Simulation summary

[HSE06, with the vacuum from r²SCAN+rVV10] AgPbOBr (P4/nmm), (001) surface: HSE06 ionization potential = 5.14 eV, EA (HSE06, most stable surface) = 3.89 eV
[r²SCAN+rVV10] Li4TeI2(0001) slab (No. 164): surface energy per unit area = 0.08 J/m^2
[HSE06] KSmMo2O8 (I-4) (remark: 4f levels left out): computed band gap Eg = 4.83 eV
[HSE06] BaPbOI2 (No. 12): computed direct gap Eg^dir = 3.53 eV